Calculated properties

Task: estimate the transition-state theory on r²SCAN+rVV10 result for the reaction Ru(EtCp)(dmpd) → C14H19Ru* + H* (by C-H scission; Ru(EtCp)(dmpd) = (2,4-dimethylpentadienyl)(ethylcyclopentadienyl)ruthenium) at a full inhibitor layer of 3-hexyne (bound by hexyne → C6H9* + ½ H2; 2.7 per nm²), less one molecule per cell, on Cu(111) (clean surface) (lateral cell area 1.48 nm², under 10 Pa of gas) (remark: not checked against measurements; an unconfirmed saddle; the inhibitors move aside, over an unknown barrier; with estimated vibrations).
Answer: Arrhenius activation energy of the reaction from the adsorbed state (250 °C) 1.39 eV, log10 of the prefactor of the reaction from the adsorbed state in s⁻¹ (250 °C) 14.1, log10 of the rate constant of the reaction from the adsorbed state in s⁻¹ (250 °C) 0.7, log10 of the reverse rate constant in s⁻¹ (250 °C) 5.8 and log10 of the reaction probability per collision (250 °C) -10.2

Q: What does transition-state theory on r²SCAN+rVV10 give for the reaction BuSH → SBu* + H* (by S-H scission; BuSH = butanethiol) on bare NiAl(110) slab (lateral cell area 0.92 nm², under 10 Pa of gas) (remark: this method missed its lab check on sticking probabilities; an unconfirmed saddle; with estimated vibrations)?
A: The Arrhenius activation energy of the reaction from the adsorbed state (250 °C) is 0.23 eV, the log10 of the prefactor of the reaction from the adsorbed state in s⁻¹ (250 °C) is 12.9, the log10 of the rate constant of the reaction from the adsorbed state in s⁻¹ (250 °C) is 10.7, the log10 of the reverse rate constant in s⁻¹ (250 °C) is 0.3 and the log10 of the reaction probability per collision (250 °C) is 0.0.

Q: What does transition-state theory on r²SCAN+rVV10 give for the reaction CoCp2 → C10H9Co* + H* (by C-H scission; CoCp2 = bis(cyclopentadienyl)cobalt) at a full inhibitor layer of acetic acid (bound by AcOH → C2H3O2* + ½ H2; 6.8 per nm²) on bare Co(0001) (1.47 nm² cell, gas at 10 Pa) (remark: not checked against measurements; an unconfirmed saddle; the inhibitors move aside, over an unknown barrier; with estimated vibrations)?
A: The Arrhenius activation energy of the reaction from the adsorbed state (250 °C) is 2.58 eV, the log10 of the prefactor of the reaction from the adsorbed state in s⁻¹ (250 °C) is 11.2, the log10 of the rate constant of the reaction from the adsorbed state in s⁻¹ (250 °C) is -13.6, the log10 of the reverse rate constant in s⁻¹ (250 °C) is 5.9 and the log10 of the reaction probability per collision (250 °C) is -27.8.

Task: estimate the transition-state theory on rev-vdW-DF2//r²SCAN+rVV10 result for the reaction Ru(EtCp)2 → C14H17Ru* + H* (by C-H scission, on the surface's metal atoms; Ru(EtCp)2 = bis(ethylcyclopentadienyl)ruthenium) at a full inhibitor layer of octylphosphonic acid (bound by OctPO3H2 → PC8H18O3* + ½ H2; 5.0 per nm²) on bare TiN(100) slab (lateral cell area 1.78 nm², under 10 Pa of gas) (remark: not checked against measurements; from a constrained structure, not a true saddle; its electronic state is in doubt; with estimated vibrations).
Answer: Arrhenius activation energy of the reaction from the adsorbed state (250 °C) 3.45 eV and log10 of the rate constant of the reaction from the adsorbed state in s⁻¹ (250 °C) -19.7

Task: estimate the transition-state theory on r²SCAN+rVV10 result for the reaction O-H* + HfCl4 → O-HfCl3* + HCl at a full inhibitor layer of butanethiol (bound by BuSH + OH* → C4H9S* + H2O; 5.8 per nm²) on hydroxylated hexagonal La$_{2}$O$_{3}$(0001) slab with a surface OH concentration of 10.0 nm⁻² (lateral cell area 1.20 nm², under 10 Pa of gas) (remark: not checked against measurements; a higher saddle may lie on the way; from a constrained structure, not a true saddle; other bonds change too; the slab has a lower form; the surface has many forms, and lower ones may exist; with estimated vibrations).
Answer: Arrhenius activation energy of the reaction from the adsorbed state (250 °C) 1.95 eV, log10 of the prefactor of the reaction from the adsorbed state in s⁻¹ (250 °C) 12.2, log10 of the rate constant of the reaction from the adsorbed state in s⁻¹ (250 °C) -6.5 and log10 of the reaction probability per collision (250 °C) -20.8

Task: estimate the transition-state theory on r²SCAN+rVV10 result for the reaction Ru(tmm)(CO)3 → C7H5O3Ru* + H* (by C-H scission; Ru(tmm)(CO)3 = tricarbonyl(trimethylenemethane)ruthenium) at a full inhibitor layer of 1,3-dimethylimidazol-2-ylidene (bound by IMe → C5H7N2* + ½ H2; 3.8 per nm²), less one molecule per cell, on Ru(0001) (clean surface) (lateral cell area 1.57 nm², under 10 Pa of gas) (remark: not checked against measurements; the top may be a constrained point on the way into the layer; with estimated vibrations).
Answer: Arrhenius activation energy of the reaction from the adsorbed state (250 °C) 0.49 eV, log10 of the rate constant of the reaction from the adsorbed state in s⁻¹ (250 °C) 7.7, log10 of the reverse rate constant in s⁻¹ (250 °C) 5.1 and log10 of the reaction probability per collision (250 °C) -2.6

Q: What does transition-state theory on rev-vdW-DF2//r²SCAN+rVV10 give for the reaction Ru(cymene)(chd·H)* + H2 → Ru(chd·H)(H2)* + cymene (with further changes of bonds) on amorphous SiO$_{2}$ with 4.1 OH·nm⁻² following the surface reaction O-H* + Ru(cymene)(chd) → O-Ru(cymene)(chd·H)* (lateral cell area 1.45 nm², under 10 Pa of gas) (remark: not checked against measurements; a lower path may exist; one patch of a glass that a learned potential made; the precursor's own reaction is doubtful; the saddle covers only part of the step; the slab has a lower form; with estimated vibrations)?
A: The Arrhenius activation energy of the reaction from the adsorbed state (250 °C) is 1.30 eV, the log10 of the rate constant of the reaction from the adsorbed state in s⁻¹ (250 °C) is -0.9 and the log10 of the reaction probability per collision (250 °C) is -12.5.

Task: estimate the transition-state theory on ωB97M-V//r²SCAN+rVV10 result for the reaction Ru(acac)2(CO)2 → RuC12H14O6* (in which the surface's Si-N bond parts; Ru(acac)2(CO)2 = bis(acetylacetonato)dicarbonylruthenium) on amorphous Si$_{3}$N$_{4}$ with surface densities of 4.3 NH$_{2}$ and 4.3 NH per nm² (lateral cell area 2.33 nm², under 10 Pa of gas) (remark: r2SCAN+rVV10 missed its lab check on sticking probabilities; its edge-sharing tetrahedra may be unusually reactive; one patch of a glass that a learned potential made; the slab has a lower form).
Answer: Arrhenius activation energy of the reaction from the adsorbed state (250 °C) 1.36 eV, log10 of the rate constant of the reaction from the adsorbed state in s⁻¹ (250 °C) -2.1, log10 of the reverse rate constant in s⁻¹ (250 °C) 2.1 and log10 of the forward rate per site in s⁻¹, ignoring the reverse reaction (250 °C) -7.2

Task: estimate the transition-state theory on rev-vdW-DF2//r²SCAN+rVV10 result for the reaction [C4H9S]* + Ru(EtCp)2 → EtCp* + [C4H9S]Ru(EtCp) (Ru(EtCp)2 = bis(ethylcyclopentadienyl)ruthenium) at a full inhibitor layer of butanethiol (bound by BuSH → C4H9S* + ½ H2; 5.3 per nm²), less one molecule per cell, on W(110), with half a layer of O in threefold hollows (2×1) (1.70 nm² cell, gas at 10 Pa) (remark: not checked against measurements; a lower path may exist; from a constrained structure, not a true saddle; the reference layer relaxed to a lower form; with estimated vibrations).
Answer: Arrhenius activation energy of the reaction from the adsorbed state (250 °C) 4.82 eV, log10 of the rate constant of the reaction from the adsorbed state in s⁻¹ (250 °C) -33.0 and log10 of the reaction probability per collision (250 °C) -46.0

Task: estimate the transition-state theory on r²SCAN+rVV10 result for the reaction O-H* + Hf(NMe2)4 → O-Hf(NMe2)3* + HNMe2 (Hf(NMe2)4 = tetrakis(dimethylamido)hafnium) at a full inhibitor layer of isopropanol (bound by iPrOH + OH* → C3H7O* + H2O; 5.0 per nm²), less one molecule per cell, on amorphous HfO2 with 6.7 OH per nm² (1.19 nm² cell, gas at 10 Pa) (remark: not checked against measurements; one patch of a glass that a learned potential made; with estimated vibrations).
Answer: Arrhenius activation energy of the reaction from the adsorbed state (250 °C) 2.40 eV, log10 of the prefactor of the reaction from the adsorbed state in s⁻¹ (250 °C) 9.9, log10 of the rate constant of the reaction from the adsorbed state in s⁻¹ (250 °C) -13.2, log10 of the reverse rate constant in s⁻¹ (250 °C) 9.6 and log10 of the reaction probability per collision (250 °C) -26.4

Q: What does transition-state theory on optB88-vdW//r²SCAN+rVV10 give for the reaction MoH2(C5H5)* + H2 → MoH3* + CpH on AlN(0001), with NH2 on three in four of the top Al atoms and NH3 on the rest, carrying the product of N-H* + MoCp2H2 → N-MoH2(C5H5)* + CpH (lateral cell area 1.00 nm², under 10 Pa of gas) (remark: not checked against measurements; a higher saddle may lie on the way; a spin crossing wasn't calculated; the polar slab has an unscreened field; the precursor's own reaction is doubtful)?
A: The Arrhenius activation energy of the reaction from the adsorbed state (250 °C) is 1.33 eV, the log10 of the rate constant of the reaction from the adsorbed state in s⁻¹ (250 °C) is -2.9, the log10 of the reverse rate constant in s⁻¹ (250 °C) is 1.4 and the log10 of the forward rate per site in s⁻¹, ignoring the reverse reaction (250 °C) is -10.5.

Q: What does transition-state theory on rev-vdW-DF2//r²SCAN+rVV10 give for the reaction [C6H6N]* + MoO2Cl2 → Cl* + [C6H6N]MoO2Cl at a full inhibitor layer of aniline (bound by aniline + OH* → C6H6N* + H2O; 4.9 per nm²), less one molecule per cell, on hydroxylated wz-ZnO(0001) slab with a bridging OH surface density of 5.6 nm⁻² (lateral cell area 1.44 nm², under 10 Pa of gas) (remark: not checked against measurements; an unconfirmed saddle; the polar slab has an unscreened field; with estimated vibrations)?
A: The Arrhenius activation energy of the reaction from the adsorbed state (400 °C) is 0.13 eV, the log10 of the rate constant of the reaction from the adsorbed state in s⁻¹ (400 °C) is 12.2, the log10 of the reverse rate constant in s⁻¹ (400 °C) is 12.4 and the log10 of the reaction probability per collision (400 °C) is -4.8.

Task: estimate the transition-state theory on HSE06-D3(BJ)//r²SCAN+rVV10 result for the reaction O-H* + Ru(chd)(CO)3 → O-Ru(CO)3(chd·H)* (Ru(chd)(CO)3 = tricarbonyl(1,3-cyclohexadiene)ruthenium) on amorphous WO$_{3}$ slab with a surface OH density of 4.1 per nm², modeling the native oxide on tungsten (lateral cell area 1.46 nm², under 10 Pa of gas) (remark: r2SCAN+rVV10 missed its lab check on sticking probabilities; a higher saddle may lie on the way; one patch of a glass that a learned potential made).
Answer: Arrhenius activation energy of the reaction from the adsorbed state (250 °C) 0.75 eV, log10 of the rate constant of the reaction from the adsorbed state in s⁻¹ (250 °C) 4.7, log10 of the reverse rate constant in s⁻¹ (250 °C) 5.7 and log10 of the forward rate per site in s⁻¹, ignoring the reverse reaction (250 °C) -1.0

Q: What does transition-state theory on HSE06-D3(BJ)//r²SCAN+rVV10 give for the reaction C6H11O* + H2O → C6H12O + OH* at a full inhibitor layer of 3-hexyne (bound by hexyne + H* → C6H11*; 2.8 per nm²) on OH-terminated wz-CoO(0001), 5.7 bridge-bonded OH per nm², a model for cobalt's native oxide (lateral cell area 1.40 nm², under 10 Pa of gas) (remark: r2SCAN+rVV10 missed its lab check on layers' densities and losses; a higher saddle may lie on the way; includes a rearrangement of the surface; the top comes before the co-reactant splits)?
A: The Arrhenius activation energy of the reaction from the adsorbed state (250 °C) is 1.31 eV and the log10 of the rate constant of the reaction from the adsorbed state in s⁻¹ (250 °C) is 0.8.

Task: estimate the transition-state theory on HSE06-D3(BJ)//r²SCAN+rVV10 result for the reaction Ru(cymene)(chd·H)* + H2 → RuH(cymene)* + chd·H2 on amorphous Ta$_{2}$O$_{5}$ with 4.7 OH·nm⁻² following the surface reaction O-H* + Ru(cymene)(chd) → O-Ru(cymene)(chd·H)* (lateral cell area 1.27 nm², under 10 Pa of gas) (remark: not checked against measurements; a higher saddle may lie on the way; a lower path may exist; one patch of a glass that a learned potential made; other bonds change too; the saddle may be that of another motion; the slab has a lower form).
Answer: Arrhenius activation energy of the reaction from the adsorbed state (250 °C) 1.06 eV, log10 of the rate constant of the reaction from the adsorbed state in s⁻¹ (250 °C) 1.6, log10 of the reverse rate constant in s⁻¹ (250 °C) 7.3 and log10 of the reaction probability per collision (250 °C) -11.3

Task: estimate the transition-state theory on r²SCAN+rVV10 result for the reaction HfCl4 → HfCl3* + Cl* at a full inhibitor layer of aniline (bound by aniline → C6H6N* + H*; 2.7 per nm²), less one molecule per cell, on clean amorphous Al$_{2}$O$_{3}$ (lateral cell area 1.11 nm², under 10 Pa of gas) (remark: not checked against measurements; one patch of a glass that a learned potential made; with estimated vibrations).
Answer: Arrhenius activation energy of the reaction from the adsorbed state (250 °C) 1.03 eV, log10 of the prefactor of the reaction from the adsorbed state in s⁻¹ (250 °C) 13.1, log10 of the rate constant of the reaction from the adsorbed state in s⁻¹ (250 °C) 3.2, log10 of the reverse rate constant in s⁻¹ (250 °C) 3.3 and log10 of the forward rate per site in s⁻¹, ignoring the reverse reaction (250 °C) 3.1

Q: What does transition-state theory on optB88-vdW//r²SCAN+rVV10 give for the reaction Ru(EtCp)(dmpd) → C14H19Ru* + H* (by C-H scission; Ru(EtCp)(dmpd) = (2,4-dimethylpentadienyl)(ethylcyclopentadienyl)ruthenium) on bare C54-TiSi2(001) (1.57 nm² cell, gas at 10 Pa) (remark: r2SCAN+rVV10 missed its lab check on sticking probabilities; a higher saddle may lie on the way; its electronic state is in doubt; the adsorbed molecule has a nearly broken bond; the slab has a lower form; with estimated vibrations)?
A: The Arrhenius activation energy of the reaction from the adsorbed state (250 °C) is 0.71 eV and the log10 of the rate constant of the reaction from the adsorbed state in s⁻¹ (250 °C) is 6.5.

Task: estimate the transition-state theory on HSE06-D3(BJ)//r²SCAN+rVV10 result for the reaction [C4H9O3P]H* + MoCl5 → [C4H9O3P]MoCl4* + HCl at a full inhibitor layer of butylphosphonic acid (bound by BuPO3H2 + OH* → PC4H10O3* + H2O; 3.4 per nm²) on amorphous MoO3 with 4.1 OH per nm² (a model of molybdenum's native oxide) (1.46 nm² cell, gas at 10 Pa) (remark: not checked against measurements; from a constrained structure, not a true saddle; one patch of a glass that a learned potential made; the products lie above the transition state; with estimated vibrations).
Answer: Arrhenius activation energy of the reaction from the adsorbed state (400 °C) 0.47 eV, log10 of the rate constant of the reaction from the adsorbed state in s⁻¹ (400 °C) 9.7 and log10 of the reaction probability per collision (400 °C) -2.1

Task: estimate the transition-state theory on optB88-vdW//r²SCAN+rVV10 result for the reaction MoCp2H2 → MoH(C5H5)2* + H* (MoCp2H2 = bis(cyclopentadienyl)dihydridomolybdenum) at a full inhibitor layer of acetic acid (bound by AcOH → C2H3O* + O* + ½ H2; 3.9 per nm²) on Mo(110) (clean surface) (lateral cell area 1.54 nm², under 10 Pa of gas) (remark: not checked against measurements; a higher saddle may lie on the way; a spectator ligand has slipped on or left its metal; with estimated vibrations).
Answer: Arrhenius activation energy of the reaction from the adsorbed state (250 °C) 0.62 eV and log10 of the rate constant of the reaction from the adsorbed state in s⁻¹ (250 °C) 5.7

Q: What does transition-state theory on r²SCAN+rVV10 give for the reaction Ru(dmbd)(CO)3 → Ru(dmbd)(CO)2* + CO* (Ru(dmbd)(CO)3 = tricarbonyl(2,3-dimethylbutadiene)ruthenium) on bare TiC(100) slab (lateral cell area 1.21 nm², under 10 Pa of gas) (remark: this method missed its lab check on sticking probabilities)?
A: The Arrhenius activation energy of the reaction from the adsorbed state (250 °C) is 1.12 eV, the log10 of the prefactor of the reaction from the adsorbed state in s⁻¹ (250 °C) is 14.2, the log10 of the rate constant of the reaction from the adsorbed state in s⁻¹ (250 °C) is 3.4, the log10 of the reverse rate constant in s⁻¹ (250 °C) is 1.1 and the log10 of the forward rate per site in s⁻¹, ignoring the reverse reaction (250 °C) is 3.4.

Q: What does transition-state theory on optB88-vdW//r²SCAN+rVV10 give for the reaction MoF6 → MoF5* + F* on bare CoSi2(111), ending in a Si-Co-Si trilayer (1.10 nm² cell, gas at 10 Pa) (remark: r2SCAN+rVV10 missed its lab check on sticking probabilities; a higher saddle may lie on the way; a lower path may exist; a structure isn't fully relaxed; includes a rearrangement of the surface; other bonds change too; the adsorbed molecule has a nearly broken bond; the saddle covers only part of the step; the saddle may be that of another motion)?
A: The Arrhenius activation energy of the reaction from the adsorbed state (250 °C) is 0.03 eV, the log10 of the rate constant of the reaction from the adsorbed state in s⁻¹ (250 °C) is 12.7 and the log10 of the forward rate per site in s⁻¹, ignoring the reverse reaction (250 °C) is 4.2.

Q: What does transition-state theory on optB88-vdW//r²SCAN+rVV10 give for the reaction HfCp(NMe2)3 → C11H22HfN3* + H* (by C-H scission; HfCp(NMe2)3 = (cyclopentadienyl)tris(dimethylamido)hafnium) on Pt(111) (clean surface) (lateral cell area 1.07 nm², under 10 Pa of gas) (remark: r2SCAN+rVV10 missed its lab check on sticking probabilities; its electronic state is in doubt; with estimated vibrations)?
A: The Arrhenius activation energy of the reaction from the adsorbed state (250 °C) is 0.91 eV, the log10 of the rate constant of the reaction from the adsorbed state in s⁻¹ (250 °C) is 5.3, the log10 of the reverse rate constant in s⁻¹ (250 °C) is 2.4 and the log10 of the reaction probability per collision (250 °C) is 0.0.

Q: What does transition-state theory on HSE06-D3(BJ)//r²SCAN+rVV10 give for the reaction Ru(PhEt)(Et-chd) → Ru(PhEt)* + Et-chd (Ru(PhEt)(Et-chd) = (1-ethyl-1,4-cyclohexadiene)(ethylbenzene)ruthenium) on amorphous InGaZnO$_{4}$ surface with an OH density of 6.9 nm⁻² (lateral cell area 1.16 nm², under 10 Pa of gas) (remark: r2SCAN+rVV10 missed its lab check on sticking probabilities; a lower path may exist; crowded by its periodic images; one patch of a glass that a learned potential made; the saddle may be that of another motion; the slab has a lower form; with estimated vibrations)?
A: The Arrhenius activation energy of the reaction from the adsorbed state (250 °C) is 1.67 eV and the log10 of the rate constant of the reaction from the adsorbed state in s⁻¹ (250 °C) is -2.6.